1. CsLuMnO$_3$ (Cmcm): r²SCAN mean spins with what they induce (Mn) 4.92 μB
2. Zn2MnN3 (Cmc21): r²SCAN mean spins with what they induce (Mn) 2 μB